First-principles data

formula & case & method & remark & reaction energy for chemisorption from the gas, with reaction at the surface (negative = exothermic) [eV] \\
\hline
MoO2Cl2 adsorbed on GaN(10-10), with one F on each top Ga and one H on each top N & coverage 1.01 per nm², reacted: MoO2FCl2 (with F from the surface, on F and Ga) & HSE06-D3//r²SCAN+rVV10 & not checked against measurements; other products may be lower & -1.27 \\